DFT results

According to BEEF-vdW on rescaled rev-vdW-DF2 geometries, O absorbed interstitially just beneath the RuAl(110) surface with Al/Ru termination (5.3 O/nm² adlayer (4 per cell), weakest-bound atom placed in its most stable position 2.15 to 4.3 Å beneath the surface, all others adsorbed) (remark: the same calculation in rev-vdW-DF2 missed its lab check on pure metals) has an energy relative to the adsorbed state O* of 2.33 eV. According to rev-vdW-DF2, O in a subsurface interstitial site below the Si-terminated (10-11) face of MoSi₂ in its hexagonal form (9.8 O/nm² adlayer (7 per cell), weakest-bound atom placed in its most stable position 2.15 to 4.3 Å beneath the surface, all others adsorbed) (remark: this method missed its lab check on pure metals; the layer reconstructs the surface, and other reconstructions may be lower) has an energy relative to the adsorbed state O* of 3.30 eV.